DFT results

| compound | space group | theory | remark | top optical phonon [cm-1] |
|---|---|---|---|---|
| SnHfSe₃ | #11 | rVV10 | without LO-TO splitting | 190 |
| AgCu₂ | #151 | MACE-MPA-0 (machine-learned potential) | without LO-TO splitting | 188 |